Calculated properties

| compound | case | functional | remark | Si 2p3/2 XPS peak position on a binding-energy scale zeroed at the adsorbate-free surface's vacuum level and calibrated with one measured line [eV] | Si 2p3/2 CLS relative to the substrate component [eV] |
|---|---|---|---|---|---|
| am-SiO2 with a surface OH concentration of 4.1 per nm² | Si atom (in Cl4HOSi2; bonded to 3 Cl and Si) of the adsorbed product of the step O-Si(SiCl3)Cl2* + H2O → O-Si(SiCl3)Cl(OH)* + HCl (earlier: Si2Cl6 binds at O-H and loses Cl as HCl; SiCl3 = trichlorosilyl), coverage 0.69 per nm² | PBEsol ΔSCF on r2SCAN+rVV10 geometries | its lab check passed, but had no case like this; one small patch, and a learned potential made the glass; the surface is metastable, as it has a lower form; the product may have lower forms | 108.36 | -0.22 |